First-principles data

* Ba2CrRuO6 (R-3m), transition: Curie: PBE force theorem, mean field TC (MFA, magnetic force theorem) 882 K
* NbV2O6 (P42/mnm), transition: Curie: PBE force theorem, mean field TC (MFA, magnetic force theorem) 511 K